DFT results

crystal	symmetry	method	remark	energy relative to the P-3m1 order [meV/atom]
AlNbHfC	P-6m2, hexagonal	PBEsol	doubtful	3.352